DFT results

Formula  Case  Theory  Remark  Binding energy for Ca_Hf× + In_Hf′ -> (Ca_Hf-In_Hf)′ (> 0 is attractive) [eV]
m-HfO2  In_Hf-Ca_Hf  HSE06  the host may rearrange around Ca_Hf–In_Hf(-1); the host may rearrange around Ca_Hf(0)  0.57